Computed values

We ran r2SCAN+U+rVV10 on CsK2VCl6 [R3] and found that its site moments (V) is 1.77 μB.

When tetragonal Ta₂Pt₉Al [P4/mmm, tetragonal] is calculated with r²SCAN, the reflectance (450 nm) is 60 %, the reflectance (550 nm) is 56 %, the reflectance (633 nm) is 55 % and the reflectance (650 nm) is 53 %.

We ran r²SCAN on monoclinic MgMn₂S₄ [P2/m, monoclinic] and found that its hole mass (at 21° from [101]) is 0.84 m_e, its hole mass (along b) is 1.1 m_e and its hole mass (at 22° from a) is 2.5 m_e.

When tetragonal Nd₂Be₂SiO₇ [P-42₁m, tetragonal] is calculated with r²SCAN, the electrons per atom (filled shells, Nd 5d) is 1.2, the band centre from the valence band top (filled shells, Nd 5d) is -2.26 eV, the electrons per atom (filled shells, Si 3p) is 0.9, the band centre from the valence band top (filled shells, Si 3p) is -4.38 eV, the electrons per atom (filled shells, O 2p) is 5.0 and the band centre from the valence band top (filled shells, O 2p) is -2.18 eV.